First-principles data

At the r²SCAN+SOC level, a (100)-oriented surface of Hf4Rh3Zn [I4/mmm] (6.9 Å slab) (remark: doubtful: the cells may differ in a second way, such as a distortion that only some of them made, so their differences needn't come from the stated change) shows a work function Φ of 4.18 eV.

At the GGA-PBEsol level, a (110)-oriented surface of Sc5CN4 [I4/m] (10.1 Å slab) shows a work function Φ of 3.66 eV.

At the BLYP level, Pd at the Ir position in ScIrO4 [P2_1/c] (1/8 substitution) (remark: doubtful: it includes the strain energy of another functional's geometry) shows a substitutional energy of 1.73 eV.

At the sX-LDA level, a 2D sheet of InSb5Se4Te5 [Cm] (number of layers: 2) (remark: doubtful) shows an EA of 4.64 eV.

At the GGA-PBEsol level, MgCdZn4S6 [Cm] shows a me* of 0.18 m_e.

According to GGA-PBEsol, ErPb15S16 [Im-3m] has a largest atomic spin magnetic moment of 2.421 μB.

At the PET-OMat-S (machine-learned potential) level, Mn2CoBi3S6 [C2/m] shows a formation energy from the elements of -0.39 eV atom⁻¹.

According to r²SCAN+D3(BJ), a 2D sheet of ZrSnS4 [Pmc2_1] (layer number N = 1) has an EA of 6.26 eV.

At the HSE level, As at the Te position (next to 3 Hf) in a sheet of Hf2TiSe2Te4 (1/12 substitution) (remark: doubtful: it includes the strain energy of another functional's geometry) shows a substitutional energy of 1.05 eV.

According to GGA-PBEsol, Pb substituting for Mg in MgAu3Cu [C2/c] (1 in 6) has a density of states within about 0.4 eV of the Fermi energy of 0.285 states/eV per atom.

At the r²SCAN level, Sb at the S position (site 1 of 4) in AgHgPS4 [Pc] (1/16 substitution) shows a total spin magnetic moment of the cell of 1 μB and a largest atomic spin magnetic moment of 0.277 μB.

According to BEEF-vdW, Pt5Al [C2/m] has a theoretical energy gap of 0.00 eV.

According to r²SCAN, MnCu2O5 [C2/m] has a density of states within about 0.4 eV of the Fermi energy of 0.510 states/eV per atom.

At the AM05 level, Ti6Pt7Al16 [Fm-3m] (remark: doubtful: it includes the strain energy of another functional's geometry) shows a formation energy from the elements of -0.80 eV atom⁻¹.

At the r²SCAN+rVV10 level, Pb at the In position in Li2AgInCl6 [R3] (1/4 substitution) shows a total spin magnetic moment of the cell of 1 μB and a largest atomic spin magnetic moment of 0.114 μB.

According to PET-OMAD-S (machine-learned potential), TaWCN [P-6m2] has a bulk modulus of 336 GPa.

At the r²SCAN level, a neutral As vacancy (site 3 of 6) in In5AlAs6 [Pm] (24-atom cell, from the pure elements) shows a defect formation energy of 2.76 eV.

At the r²SCAN level, F at the O position (4-fold site) in M-gadolinium tantalate (1/16 substitution) shows a total spin magnetic moment of the cell of 27 μB and a largest atomic spin magnetic moment of 6.724 μB.

At the PET-OMAD-S (machine-learned potential) level, the (100) surface of YScIn2N4 [I-4m2] (4.7 Å film) shows an E_surf of 0.89 J m-2.

According to Stillinger-Weber (force field), a (10-10)-oriented surface of Zn6Se5Te [P31m] (12.1 Å slab) has an E_surf of 0.91 J m-2.

According to GGA-PBEsol, a (100)-oriented surface of NbNi8 [I4/mmm] (15.0 Å slab) has a work function Φ of 4.87 eV.

According to GGA-PBEsol, a neutral V-on-Al antisite (site 2 of 2) in V12Al3Ge [Pmmm] (32-atom cell, from the pure elements) has a defect formation energy of 0.25 eV.

According to GGA-PBEsol, a neutral vacancy on the Si sublattice (site 5 of 5) in ordered RuGe0.125Si0.875 [P4/mmm] (32 atoms per supercell, pure elements as reference) has a defect formation energy of 1.78 eV.

At the GGA-PBEsol level, Fe2Pd3Ni [C2/m] shows a density of states within about 0.2 eV of the Fermi energy of 0.918 states/eV per atom, a DOS spin polarization near EF of -67.96 %, a polycrystalline shear modulus in the Voigt-Reuss-Hill approximation of 84.08 GPa, an E_Hill of 220.9 GPa, a largest atomic spin magnetic moment of 3.067 μB and a Poisson's ratio (Hill) of 0.313.